Computed values

YGe₂TaO₈ (space group I4̄m2, no. 119), cell parameters taken from ScGe₂TaO₈; hybrid DFT (HSE06); calculated energy band gap: 5.44 eV
CaRuGa2 (space group P4/mmm); PET-OMAD-S (machine-learned potential); frequency of the lowest Γ-point optical mode (negative values denote imaginary frequencies): 145.5 cm-1